Q: What does r²SCAN give for Ba2InRuO6 (space group Fm-3m)?
A: The mean Bader basin volume (Ba) is 21.6 Å³, the mean Bader basin volume (In) is 10.8 Å³, the mean Bader basin volume (Ru) is 9.6 Å³ and the mean Bader basin volume (O) is 12.5 Å³.

Task: estimate the r²SCAN result for PaCuSi (space group P6$_3$/mmc).
Answer: states at Fermi level with spin-orbit coupling 0.42 per eV per atom

Task: estimate the r²SCAN result for YIrGaAl4 (space group P4/mmm).
Answer: computed band gap 0.0 eV

Task: estimate the r²SCAN result for CaYPd$_5$Ge$_2$ (space group P4/mmm).
Answer: states at the Fermi level 0.51 per eV per atom